Crystal	Theory	Remark	Minimum thermal conductivity κ_min at 300 K from the Cahill model [W m⁻¹ K⁻¹]	Cahill minimum lattice thermal conductivity κ_min at high temperature [W m⁻¹ K⁻¹]	Speed of sound (longitudinal) [km/s]	Transverse speed of sound [km/s]
Ge28Se37S35 glass (at.%)	r2SCAN+rVV10	a learned potential made the glass; its conductivities tend to be high	0.27	0.28	2.30	1.25
Al2O3–B2O3–CaO–SiO2 glass (28.1 mol% Al2O3, 15.8 mol% B2O3, 28.8 mol% CaO, 27.3 mol% SiO2)	r2SCAN+rVV10	a learned potential made the glass	1.2	1.4	6.26	3.48
amorphous In8Se56S36	r2SCAN+rVV10	a learned potential made the glass; its conductivities tend to be high	0.27	0.27	2.24	1.19
amorphous La60Ti25Zr10Ta5 oxide	r2SCAN+rVV10	a learned potential made the glass	0.80	0.87	4.74	2.36
amorphous Nb62Ti20Al11Si7 oxide	r2SCAN+rVV10	a learned potential made the glass	0.95	1.1	5.13	2.86
Zr0.67Sc0.21Hf0.12O0.78N0.75 glass	r2SCAN+rVV10	a learned potential made the glass	1.1	1.2	6.08	3.14
amorphous As50Te42Se8	r2SCAN+rVV10	a learned potential made the glass; its conductivities tend to be high	0.26	0.26	2.22	1.21
Hf0.85Lu0.09Si0.06O0.78N0.78 glass	r2SCAN+rVV10	a learned potential made the glass	0.90	1.0	4.86	2.52
Si0.87Ca0.13O0.88N0.66 glass	r2SCAN+rVV10	a learned potential made the glass	1.3	1.6	7.44	4.35
amorphous Ge8Se52Te40	r2SCAN+rVV10	a learned potential made the glass; its conductivities tend to be high	0.23	0.23	2.07	1.10
Al2O3–SiO2–TiO2 glass (57.5 mol% Al2O3, 25.2 mol% SiO2, 17.3 mol% TiO2)	r2SCAN+rVV10	a learned potential made the glass	1.3	1.7	7.21	3.96
ZnO–Al2O3 glass (88.9 mol% ZnO, 11.1 mol% Al2O3)	r2SCAN+rVV10	a learned potential made the glass	1.0	1.1	5.49	2.66
Ge44Te18Se38 glass (at.%)	r2SCAN+rVV10	a learned potential made the glass; its conductivities tend to be high	0.31	0.32	2.58	1.42
amorphous P5Se68S27	r2SCAN+rVV10	a learned potential made the glass; its conductivities tend to be high	0.24	0.24	2.05	1.10
Hf0.54Mg0.38Sr0.08O1.41N0.09 glass	r2SCAN+rVV10	a learned potential made the glass	0.94	1.1	4.98	2.62
amorphous Ge32Te60Se8	r2SCAN+rVV10	a learned potential made the glass; its conductivities tend to be high	0.26	0.26	2.34	1.28
HfO2-TiO2 glass (molar ratio 88:12)	r2SCAN+rVV10	a learned potential made the glass	0.95	1.1	4.91	2.55
SiO2-GeO2 glass (molar ratio 87:13)	r2SCAN+rVV10	a learned potential made the glass; the cells have voids	0.96	1.1	5.31	3.26
amorphous Zn67Ga26In7 oxide	r2SCAN+rVV10	a learned potential made the glass	0.92	1.0	4.94	2.45
Ge16Sb16Se68 glass (at.%)	r2SCAN+rVV10	a learned potential made the glass; its conductivities tend to be high	0.25	0.25	2.13	1.16
HfO2–Y2O3–SiO2 glass (72.3 mol% HfO2, 20.5 mol% Y2O3, 7.2 mol% SiO2)	r2SCAN+rVV10	a learned potential made the glass	0.93	1.0	4.96	2.61
ZnO–Ga2O3 glass (80.2 mol% ZnO, 19.8 mol% Ga2O3)	r2SCAN+rVV10	a learned potential made the glass	0.98	1.1	5.23	2.63
SiO1.33N0.44 glass	r2SCAN+rVV10	a learned potential made the glass; the cells have voids	1.2	1.4	6.77	3.99
In2O3-ZnO-SnO2 glass (molar ratio 24.2:44.7:31.1)	r2SCAN+rVV10	a learned potential made the glass	0.91	1.0	5.06	2.44